Simulation summary

tetragonal Sr2TiFeO6 (space group P4/mmm, No. 123) by PET-OMat-S (machine-learned potential) -> elastic constant C44 98.92 GPa, Hill-averaged Poisson ratio 0.241, isotropic aggregate V_P 7.029 km s⁻¹, transverse elastic wave velocity in the polycrystal 4.103 km s⁻¹, elastic Debye temperature θ_D 589.8 K
trigonal TiSn2SSe5 (space group P3m1, No. 156), ε_[11-20] = -1.5%, uniaxial by PET-OMat-S+D3(BJ) (machine-learned potential) -> volume 23.5 Å^3/atom
orthorhombic Zn3O2Se (space group Imm2, No. 44), at the lattice parameters of Zn3O2S by GGA-PBE -> mean nearest-neighbour distance 2.051 Å, ⟨d⟩ from the Se site to its 4 NNs 2.407 Å
orthorhombic MnFeCo3Ni3 (space group Pmmm, No. 47) by DFT-LDA (remark: doubtful) -> magnetic moment per atom 1.02 μ_B/atom
VTaCSi (space group R3m), -1.2% biaxial strain in the (0001) plane by GGA-PBE -> average DOS within approximately ±0.2 eV of the Fermi level 0.923 states/eV per atom, Fermi velocity averaged over the Fermi surface 3.341 10⁵ m/s, strain-induced change in total energy 3.170 meV per atom, mean in-plane stress (negative in compression) -3.145 GPa
cubic thulium monoantimonide (space group F-43m, No. 216) by DFT-LDA -> largest atomic spin magnetic moment 1.550 Bohr magnetons
SrCaSn2O6 (space group P4/mmm) by PW91 (remark: doubtful) -> orientationally averaged effective hole mass (harmonic average) 1.002 mₑ
rutile vanadium(IV) oxide (space group P42/mnm, No. 136) by revTPSS (remark: doubtful: it includes the strain energy of another functional's geometry) -> heat of formation -2.32 eV per atom; vs lab value: formation enthalpy -713 kJ/mol (tetragonal)
RuNiGe4 (space group R-3m) by SevenNet-l3i5 (machine-learned potential) -> compression modulus 130 GPa
rhombohedral nickel phosphorus triselenide (space group R-3, No. 148) by rev-vdW-DF2 (remark: not the ground state) -> ρ 5.266 g/cm3, mean nearest-neighbour distance 2.306 Å, unit-cell parameter a 6.156 Å, c lattice constant 18.83 Å, ⟨d⟩ from the Ni site to its 6 NNs 2.492 Å
tetragonal Cs2AuAsI6 (space group I4/mmm, No. 139) by GGA-PBEsol -> volume 37.9 Å^3/atom
tetragonal Sr2TiMoS6 (space group I4/m, No. 87) by GGA-PBE -> volume 21.3 Å^3/atom
HfSn2S3Se3, sheet by GGA-PBEsol -> m_e* 0.34 mₑ
tetragonal BaSrRuTiO6 (space group P42/mmc, No. 131) by HSE -> calculated bandgap energy 0.00 eV
rhombohedral In6WO12 (space group R-3, No. 148), +1.5% (0001) biaxial strain by GGA-PBEsol -> m_e* 0.24 mₑ
wurtzite InN (space group P63mc) by PBE0 -> calculated bandgap energy 1.46 eV; vs lab value: band gap 0.7 eV (300 K, direct)
diopside (CaMgSi2O6) (space group C2/c), +2% biaxial strain in the (001) plane by r²SCAN -> m_e* 0.45 mₑ
PbGeSe2Te, isolated sheet by r²SCAN -> average DOS within approximately ±0.2 eV of the Fermi level 0.658 states/eV per atom
TaMoSe4, isolated sheet, biaxially strained in plane by -2.4% by GGA-PBEsol -> mean nearest-neighbour distance 2.534 Å, vertical height h between the lowest and highest atoms 3.418 Å, shortest Ta nearest-neighbour distance 2.545 Å, distance from tantalum to the furthest atom in its first coordination sphere 2.555 Å
rutile MoO2 (space group P42/mnm) by MACE-MPA-0 (machine-learned potential) -> modulus of rigidity (Hill average) 68.09 GPa, VRH Young's modulus 185.1 GPa, elastic constant C11 253.4 GPa, elastic constant C12 198.6 GPa, elastic constant C13 183.3 GPa, elastic constant C33 357.4 GPa
rhombohedral Au4InBi (space group R3, No. 146) by GGA-PBEsol -> volume 20.2 Å^3/atom
BaMo2As2 (space group I4/mmm) by GGA-PBE -> heat of formation -0.50 eV per atom
orthorhombic BaSrTiSnO6 (space group Pmmm, No. 47), external pressure of 2.5 GPa by PW91 -> calculated bandgap energy 2.81 eV
orthorhombic Sr2Ti2O3Se3 (space group Cmmm, No. 65), external pressure of 6 GPa by HSE (remark: doubtful: the step to a band edge, which was taken from another method's bands, may not hold here) -> calculated min. direct gap 0.916 eV